r²SCAN predicts that a HfZr$_2$N$_3$(010) slab in Pmmn, no. 59 (6.9 Å thick film) (remark: doubtful) has a density of states N(E) averaged over approximately E$_F$ ± 0.2 eV of 0.306 states/eV per atom.

DFT-LDA gives a K$_2$ClI(11$\bar{2}$0) slab in R$\bar{3}$m, no. 166 (9.1 Å thick film) an electron affinity χ of 1.91 eV.